Calculated properties

Task: estimate the PET-OMAD-S (machine-learned potential) result for the V(Al)^× defect (site 4 of 9) in trigonal Pt5NiAl9 intermetallic [P3m1] (45-atom host supercell, chemical potentials taken from the elemental phases).
Answer: E_f 2.21 eV

Task: estimate the DFT-HSE06 result for the Ga(Se)^× defect (site 2 of 2) in monoclinic GaY4TeSe2 [P2/m] (simulation box of 32 atoms).
Answer: DOS near EF (about ±0.4 eV) 0.297 states/eV per atom

Task: estimate the r2SCAN+SOC result for the (10-10) surface of Ti5In [P-62m] (8.7 Å film) (remark: doubtful: it includes the strain energy of another functional's geometry).
Answer: γ_surf 2.24 J m⁻²

Q: What does DFT-PBEsol give for LuMn2Ge2 [I4/mmm]?
A: The magnetic moment per atom is 0.76 Bohr magnetons per atom.

Q: What does DFT (LDA) give for a thin film exposing the (100) face of TiIrAu intermetallic (thickness ≈ 13 Å, indices referred to the ordered cell, Cu substituted for the outermost Au)?
A: The workfunction is 4.55 eV.

Task: estimate the DFT-PBEsol result for YNi4In [F-43m].
Answer: DOS near EF (about ±0.4 eV) 0.784 states/eV per atom

Task: estimate the DFT-PBEsol result for the (110) surface of MnFe3PtNi3 [P4mm] (9.2 Å film).
Answer: DOS near EF (about ±0.2 eV) 0.860 states/eV per atom, near-EF spin polarization -47.15 % and largest single-site spin moment (m_max) 3.889 μB

Task: estimate the vdW-DF3-opt2 result for orthorhombic barium copper silicide BaCu2Si (010) [Pmmn] (thickness t = 13.1 Å).
Answer: workfunction 3.51 eV

Q: What does DFT (LDA) give for the Rh(Y) defect in triclinic Y2C3N6 [P-1] (substitution level 1/6) (remark: doubtful: it includes the strain energy of another functional's geometry)?
A: The substitution energy is 8.10 eV.

Task: estimate the DFT-HSE06 result for the (001) surface of CaPdIn2 [Cmcm] (7.7 Å film) (remark: doubtful).
Answer: DOS near EF (about ±0.2 eV) 0.493 states/eV per atom

Q: What does DFT-r2SCAN give for a neutral Zn vacancy (site 3 of 3) in MgZn5O6 [P2] (24-atom cell)?
A: The total magnetic moment per cell is 2 μB and the largest single-site spin moment (m_max) is 0.370 μB.

Q: What does HISS give for the (110) surface of Ti2MoAu [Fm-3m] (6.7 Å film) (remark: doubtful: it includes the strain energy of another functional's geometry)?
A: The γ_surf is 2.33 J m⁻².